Ba2ZnGa4Ge3 (P-4m2) | DFT (r2SCAN) | Ga 4p orbital occupancy per atom: 2.3 | centroid of the occupied Ga 4p PDOS (EF = 0): -3.64 eV | Ge 4s orbital occupancy per atom: 1.4 | centroid of the occupied Ge 4s PDOS (EF = 0): -8.72 eV | Ge 4p orbital occupancy per atom: 3.0 | centroid of the occupied Ge 4p PDOS (EF = 0): -3.44 eV
LaAlSi (I-4m2) | DFT (r2SCAN) | Si 3p orbital occupancy per atom: 2.9 | centroid of the occupied Si 3p PDOS (EF = 0): -3.21 eV
rhombohedral Ti₃TaS₈ (R3̄m) | r²SCAN+rVV10 | Ti 3d orbital occupancy per atom: 2.7 | Ta 5d orbital occupancy per atom: 3.6 | S 3p orbital occupancy per atom: 4.5 | centroid of the occupied S 3p PDOS (EF = 0): -3.48 eV
Rh2InSi (Cmcm) | DFT (r2SCAN) | Si 3p orbital occupancy per atom: 2.5 | centroid of the occupied Si 3p PDOS (EF = 0): -4.74 eV
monoclinic Tl₂CeAg₂Te₄ (C2/m) | r²SCAN+rVV10 | Ce 4f orbital occupancy per atom: 1.1 | occupied Ce 4f band centre relative to the VBM: -0.83 eV | Te 5s orbital occupancy per atom: 1.7 | occupied Te 5s band centre relative to the VBM: -10.80 eV | Te 5p orbital occupancy per atom: 4.4 | occupied Te 5p band centre relative to the VBM: -2.17 eV
tetragonal ZrVO₄ (I4₁/a) | r²SCAN+U | Zr 4d orbital occupancy per atom: 1.7 | occupied Zr 4d band centre relative to the VBM: -5.46 eV | V 3d orbital occupancy per atom: 2.9 | occupied V 3d band centre relative to the VBM: -4.21 eV | O 2p orbital occupancy per atom: 4.9 | occupied O 2p band centre relative to the VBM: -4.51 eV
monoclinic Rh₆PtSn (C2/m) | DFT (r2SCAN) | Rh 4d orbital occupancy per atom: 8.2 | centroid of the occupied Rh 4d PDOS (EF = 0): -2.83 eV | Pt 5d orbital occupancy per atom: 8.8 | centroid of the occupied Pt 5d PDOS (EF = 0): -3.79 eV | Sn 5s orbital occupancy per atom: 1.3 | centroid of the occupied Sn 5s PDOS (EF = 0): -8.85 eV
orthorhombic Ca₂Rh₄IrB₄ (Fmmm) | DFT (r2SCAN) | Rh 4d orbital occupancy per atom: 8.3 | centroid of the occupied Rh 4d PDOS (EF = 0): -3.08 eV | Ir 5d orbital occupancy per atom: 7.9 | centroid of the occupied Ir 5d PDOS (EF = 0): -3.17 eV | B 2p orbital occupancy per atom: 2.5 | centroid of the occupied B 2p PDOS (EF = 0): -3.86 eV
Bi2MnCrO6 (P1) | r²SCAN+U | Bi 6s orbital occupancy per atom: 1.8 | occupied Bi 6s band centre relative to the VBM: -9.16 eV | Bi 6p orbital occupancy per atom: 1.3 | occupied Bi 6p band centre relative to the VBM: -4.48 eV | Mn 3d orbital occupancy per atom: 4.9 | occupied Mn 3d band centre relative to the VBM: -4.06 eV
monoclinic C₁₅H₁₇Cl₂NO (Cc) | r²SCAN+rVV10 | C 2p orbital occupancy per atom: 2.8 | occupied C 2p band centre relative to the VBM: -5.11 eV | H 1s orbital occupancy per atom: 0.7 | occupied H 1s band centre relative to the VBM: -5.60 eV | O 2p orbital occupancy per atom: 4.5 | occupied O 2p band centre relative to the VBM: -3.91 eV
tetragonal Ca₂Ni₃IrSi₄ (P4̄m2) | DFT (r2SCAN) | Ni 3d orbital occupancy per atom: 8.9 | centroid of the occupied Ni 3d PDOS (EF = 0): -2.38 eV | Ir 5d orbital occupancy per atom: 8.2 | centroid of the occupied Ir 5d PDOS (EF = 0): -3.70 eV | Si 3p orbital occupancy per atom: 3.2 | centroid of the occupied Si 3p PDOS (EF = 0): -3.69 eV
orthorhombic Ti₆Nb₅Pd (Immm) | DFT (r2SCAN) | Ti 3d orbital occupancy per atom: 2.8 | centroid of the occupied Ti 3d PDOS (EF = 0): -1.30 eV | Nb 4d orbital occupancy per atom: 4.5 | centroid of the occupied Nb 4d PDOS (EF = 0): -1.55 eV | Pd 4d orbital occupancy per atom: 9.1 | centroid of the occupied Pd 4d PDOS (EF = 0): -3.93 eV
Fe5Co2 (I4/mmm) | DFT (r2SCAN) | Fe 3d orbital occupancy per atom: 6.8 | centroid of the occupied Fe 3d PDOS (EF = 0): -2.55 eV | Co 3d orbital occupancy per atom: 7.7 | centroid of the occupied Co 3d PDOS (EF = 0): -3.01 eV
trigonal CeFeBr₆ (P3̄1m) | r²SCAN+U+rVV10 | Ce 5d orbital occupancy per atom: 2.1 | Ce 4f orbital occupancy per atom: 1.0 | occupied Ce 4f band centre relative to the VBM: -0.78 eV | Fe 3d orbital occupancy per atom: 6.2 | occupied Fe 3d band centre relative to the VBM: -3.67 eV | Br 4p orbital occupancy per atom: 5.3
tetragonal Y₃ScRh₄ (P4/mmm) | DFT (r2SCAN) | Y 4d orbital occupancy per atom: 2.0 | centroid of the occupied Y 4d PDOS (EF = 0): -2.58 eV | Sc 3d orbital occupancy per atom: 1.7 | centroid of the occupied Sc 3d PDOS (EF = 0): -2.54 eV | Rh 4d orbital occupancy per atom: 8.4 | centroid of the occupied Rh 4d PDOS (EF = 0): -2.56 eV
cubic MgZrF₆ | DFT (r2SCAN) | Zr 4d orbital occupancy per atom: 1.5 | occupied Zr 4d band centre relative to the VBM: -2.29 eV | F 2p orbital occupancy per atom: 5.6 | occupied F 2p band centre relative to the VBM: -1.29 eV
orthorhombic CsLiBaF₄ (Cmcm) | DFT (r2SCAN) | Cs 5p orbital occupancy per atom: 5.9 | occupied Cs 5p band centre relative to the VBM: -4.59 eV | Ba 5p orbital occupancy per atom: 5.9 | occupied Ba 5p band centre relative to the VBM: -9.12 eV | F 2p orbital occupancy per atom: 5.8 | occupied F 2p band centre relative to the VBM: -0.95 eV
monoclinic KAgCd₂Br₆ (C2/c) | r²SCAN+rVV10 | K 3p orbital occupancy per atom: 6.0 | occupied K 3p band centre relative to the VBM: -12.23 eV | Ag 4d orbital occupancy per atom: 9.9 | occupied Ag 4d band centre relative to the VBM: -1.95 eV | Cd 4d orbital occupancy per atom: 10 | occupied Cd 4d band centre relative to the VBM: -7.74 eV
monoclinic C₂H₆MnO₆ (P2₁/c) | r²SCAN+U+rVV10 | O 2p orbital occupancy per atom: 4.9 | occupied O 2p band centre relative to the VBM: -4.63 eV
tetragonal BaCr₂As₂ (I4/mmm) | DFT (r2SCAN) | Ba 5p orbital occupancy per atom: 6.0 | centroid of the occupied Ba 5p PDOS (EF = 0): -13.77 eV | Cr 3d orbital occupancy per atom: 5.0 | centroid of the occupied Cr 3d PDOS (EF = 0): -1.87 eV | As 4s orbital occupancy per atom: 1.7 | centroid of the occupied As 4s PDOS (EF = 0): -10.95 eV
tetragonal Cu₂GeSe₄ (I4̄2m) | DFT (r2SCAN) | Cu 3d orbital occupancy per atom: 9.6 | centroid of the occupied Cu 3d PDOS (EF = 0): -2.52 eV | Ge 4s orbital occupancy per atom: 1.3 | centroid of the occupied Ge 4s PDOS (EF = 0): -9.59 eV | Ge 4p orbital occupancy per atom: 2.3 | Se 4p orbital occupancy per atom: 4.5
Zn2InGa2 (P4/mbm) | DFT (r2SCAN) | Ga 4s orbital occupancy per atom: 1.5 | centroid of the occupied Ga 4s PDOS (EF = 0): -5.53 eV | Ga 4p orbital occupancy per atom: 2.4 | centroid of the occupied Ga 4p PDOS (EF = 0): -3.93 eV
monoclinic K₂Zn(NH₂)₄ (P2₁/c) | DFT (r2SCAN) | K 3p orbital occupancy per atom: 6.0 | occupied K 3p band centre relative to the VBM: -12.91 eV | Zn 3d orbital occupancy per atom: 10 | occupied Zn 3d band centre relative to the VBM: -4.56 eV | N 2p orbital occupancy per atom: 4.5 | occupied N 2p band centre relative to the VBM: -3.08 eV
TlH2AsO4 (Fdd2) | DFT (r2SCAN) | As 4s orbital occupancy per atom: 0.6 | occupied As 4s band centre relative to the VBM: -8.80 eV | As 4p orbital occupancy per atom: 1.2 | occupied As 4p band centre relative to the VBM: -4.77 eV | O 2p orbital occupancy per atom: 4.9 | occupied O 2p band centre relative to the VBM: -2.62 eV
tetragonal Sc₃Ru₂Zn (P4/mmm) | DFT (r2SCAN) | Sc 3d orbital occupancy per atom: 1.9 | centroid of the occupied Sc 3d PDOS (EF = 0): -1.82 eV | Ru 4d orbital occupancy per atom: 7.6 | centroid of the occupied Ru 4d PDOS (EF = 0): -1.89 eV | Zn 3d orbital occupancy per atom: 9.9 | centroid of the occupied Zn 3d PDOS (EF = 0): -7.23 eV
tetragonal Au₂ZrGe (P4/mmm) | DFT (r2SCAN) | Ge 4p orbital occupancy per atom: 3.0 | centroid of the occupied Ge 4p PDOS (EF = 0): -3.16 eV
orthorhombic Ca₃Pd₂In₂ (Pbcm) | DFT (r2SCAN) | Pd 4d orbital occupancy per atom: 9.5 | centroid of the occupied Pd 4d PDOS (EF = 0): -2.97 eV | In 5s orbital occupancy per atom: 1.5 | centroid of the occupied In 5s PDOS (EF = 0): -5.48 eV | In 5p orbital occupancy per atom: 2.9 | centroid of the occupied In 5p PDOS (EF = 0): -1.72 eV
monoclinic Sc₂Pd₂Al (C2/c) | DFT (r2SCAN) | Sc 3d orbital occupancy per atom: 1.7 | centroid of the occupied Sc 3d PDOS (EF = 0): -2.08 eV | Pd 4d orbital occupancy per atom: 9.3 | centroid of the occupied Pd 4d PDOS (EF = 0): -3.89 eV | Al 3p orbital occupancy per atom: 2.6 | centroid of the occupied Al 3p PDOS (EF = 0): -2.65 eV
C10H8N2O2S (P-1) | r²SCAN+rVV10 | C 2p orbital occupancy per atom: 2.7 | occupied C 2p band centre relative to the VBM: -4.65 eV | H 1s orbital occupancy per atom: 0.7 | occupied H 1s band centre relative to the VBM: -5.20 eV | O 2p orbital occupancy per atom: 4.7 | occupied O 2p band centre relative to the VBM: -2.96 eV
tetragonal UMnAsN (P4/nmm) | DFT (r2SCAN) | As 4s orbital occupancy per atom: 1.6 | centroid of the occupied As 4s PDOS (EF = 0): -11.61 eV | As 4p orbital occupancy per atom: 4.0 | centroid of the occupied As 4p PDOS (EF = 0): -3.48 eV | N 2p orbital occupancy per atom: 3.7 | centroid of the occupied N 2p PDOS (EF = 0): -3.77 eV
monoclinic Cs₂PuO₂Cl₄ (C2/m) | r²SCAN+U | Cs 5p orbital occupancy per atom: 6.0 | occupied Cs 5p band centre relative to the VBM: -6.00 eV | Pu 6d orbital occupancy per atom: 1.7 | occupied Pu 6d band centre relative to the VBM: -2.98 eV | Pu 5f orbital occupancy per atom: 4.9 | occupied Pu 5f band centre relative to the VBM: -2.01 eV
monoclinic Li₄PdPuO₆ (C2) | r²SCAN+U | O 2p orbital occupancy per atom: 4.9 | occupied O 2p band centre relative to the VBM: -3.17 eV